Simulation summary

An O atom (in a molecule with no bond to the surface; bonded to C; one of 2 alike) of intact adsorbed RuCpEt(CO)2 on a-SiO$_{2}$ (4.1 OH/nm²) (coverage 0.69 per nm²) was studied in r2SCAN+rVV10 (remark: one small patch, and a learned potential made the glass; the surface is metastable, as it has a lower form), where its bond length O-C equals 1.15 Å and its height above the adsorbate-free surface's top heavy atom equals -2.9 Å.